{"formula": "Zr5Al3", "sg": "I4/mcm", "case": "-2.25% uniaxial strain along [001]", "xc": "PBEsol", "remark": "doubtful: the average over energy may be far from the value at the Fermi level itself, and can even change the other way", "near-Fermi-level density of states (DOS, window half-width ≈ 0.4 eV) [states/eV per atom]": 1.099}
{"formula": "silver gallium telluride (AgGaTe₂)", "sg": "#38", "xc": "MVS", "near-Fermi-level density of states (DOS, window half-width ≈ 0.4 eV) [states/eV per atom]": 0.176}